Simulation summary

PET-OMAD-S (machine-learned potential) gives rhombohedral Ge1 Si9 (space group R3m) (-1.6% [0001] uniaxial strain) a volume of 20 Å³/atom.
PET-OMat-S (machine-learned potential) gives HfZrSe4 (space group Cmmm) a volume of 27 Å³/atom.
r2SCAN predicts that cubic Ga4 Mg1 O8 Zn1 (space group F-43m) has a volume of 10 Å³/atom.
r2SCAN predicts that tetragonal As1 In3 Sb2 (space group I-4m2) has a volume of 33 Å³/atom.